Calculated properties

Q: What does MACE-MPA-0 (machine-learned potential) give for LaGdLu2Co4Si4 (space group Imm2)?
A: The average volume per atom is 18 A^3/atom.

Task: estimate the HSE06 hybrid DFT result for Hg2STe (space group #122).
Answer: average volume per atom 30 A^3/atom

Task: estimate the DFT-LDA result for intermetallic Hf3TiRh2 (space group #99).
Answer: average volume per atom 17 A^3/atom

Q: What does r2SCAN+D3(BJ) give for V3Se2 (space group I4/mmm)?
A: The average volume per atom is 16 A^3/atom.

Task: estimate the r2SCAN+rVV10 result for Ti2Mo2Se5Te3 (space group #156) (+1% biaxial strain in the (0001) plane).
Answer: average volume per atom 24 A^3/atom

Task: estimate the rigid-ion Morse (force field) result for Zn4SnSiO8 (space group #82).
Answer: average volume per atom 12 A^3/atom

Task: estimate the r2SCAN meta-GGA result for WTi3CN (space group Amm2).
Answer: average volume per atom 13 A^3/atom

Task: estimate the DFT-LDA result for BaGaGeF (space group #129).
Answer: average volume per atom 21 A^3/atom